Calculations on In₃Te(001) surface (Pnma) (12.9 Å film) with hybrid DFT (HSE06) (remark: doubtful: it includes the strain energy of another functional's geometry) yield a specific surface energy of 0.23 J/m².
Calculations on MgPdAu₆(100) surface (I4/mmm) (10.0 Å film) with hybrid DFT (HSE06) (remark: doubtful: it includes the strain energy of another functional's geometry) yield a specific surface energy of 1.10 J/m².
Calculations on the (010) surface of Cd3HgS3Se (Cm) (10.4 Å film) with Stillinger-Weber (force field) yield a specific surface energy of 0.81 J/m².
Calculations on RbKCaH₄(100) surface (I4mm) (8.8 Å film) with DFT-PBEsol yield a specific surface energy of 0.28 J/m².
With EAM (force field), we obtain for the (100) facet of trinickel aluminide (Ni₃Al) (Pmmn) (4.0 Å film) a specific surface energy of 1.45 J/m².
Calculations on Pt₂PdB(100) surface (Cmcm) (8.4 Å film) with PET-MAD-S 1.6 (machine-learned potential) (remark: doubtful: the cell, or its vacuum, may be too small for this result) yield a specific surface energy of 1.86 J/m².
With hybrid DFT (HSE06), we obtain for Pd₂Au₅Ag₂(001) surface (C2/m) (8.1 Å film) (remark: doubtful: it includes the strain energy of another functional's geometry) a specific surface energy of 1.06 J/m².
Calculations on YPdAl(001) surface (Pnma) (7.7 Å film) with r2SCAN+D3(BJ)-ATM yield a specific surface energy of 1.68 J/m².
Calculations on the (110) surface of Mn3Fe4Co2Ni (Pmmm) (6.0 Å film) with PET-OMat-S (machine-learned potential) yield a specific surface energy of 2.18 J/m².
With DFT (r2SCAN), we obtain for the (11-20) surface of CaMgAu2 (R-3m) (11.6 Å film) a specific surface energy of 0.87 J/m².
Calculations on full-Heusler YPd₂Sn(110) surface (4.7 Å film) with PET-OMat-S (machine-learned potential) yield a specific surface energy of 0.84 J/m².
Calculations on Y₂Cu₂O₅(100) surface (C2/m) (5.7 Å film) with DFT-PBEsol yield a specific surface energy of 0.77 J/m².
Calculations on Hf₄CN₃(101̄0) surface (P3̄m1) (8.2 Å film) with PET-MAD-S 1.6 (machine-learned potential) yield a specific surface energy of 2.63 J/m².
With Stillinger-Weber (force field), we obtain for the (010) surface of Cd4HgS3Te2 (Cm) (8.6 Å film) a specific surface energy of 0.69 J/m².
Calculations on the (100) surface of Nb2TiVO8 (Imm2) (10.0 Å film) with DFT (r2SCAN) (remark: doubtful: a label or description may not fit the structure that was computed) yield a specific surface energy of 0.72 J/m².
Calculations on Zr₃Mn₂Zn(101) surface (P4/mmm) (6.0 Å film) with DFT-PBEsol yield a specific surface energy of 2.07 J/m².
With HISS, we obtain for Cu₃Si₂(101̄1) surface (R3̄m) (9.3 Å film) (remark: doubtful: it includes the strain energy of another functional's geometry) a specific surface energy of 1.15 J/m².
With r2SCAN+rVV10, we obtain for the (110) surface of Ti3IrO (Cmcm) (8.6 Å film) (remark: doubtful: it includes the strain energy of another functional's geometry) a specific surface energy of 2.47 J/m².
With MS-B86bl, we obtain for Ga₄N₂PAs(010) surface (Cm) (8.8 Å film) (remark: doubtful: it includes the strain energy of another functional's geometry) a specific surface energy of 0.04 J/m².
With DFT (r2SCAN), we obtain for U₂Pt₂In(100) surface (P4₂/mnm) (14.8 Å film) (remark: doubtful: it includes the strain energy of another functional's geometry) a specific surface energy of 1.74 J/m².
Calculations on Zr₃Pd₅(110) surface (P4/mmm) (4.9 Å film) with PET-MAD-S 1.6 (machine-learned potential) yield a specific surface energy of 1.56 J/m².
With DFT (r2SCAN), we obtain for the (110) surface of Ir4Ni5 (I4/mmm) (5.5 Å film) a specific surface energy of 2.78 J/m².
With DFT (LDA), we obtain for SrIrZn₂(112̄0) surface (R3̄m) (10.7 Å film) (remark: doubtful: it includes the strain energy of another functional's geometry) a specific surface energy of 1.27 J/m².
With hybrid DFT (HSE06), we obtain for Au₃Ag₅(100) surface (I4̄m2) (4.1 Å film) (remark: doubtful: it includes the strain energy of another functional's geometry) a specific surface energy of 0.93 J/m².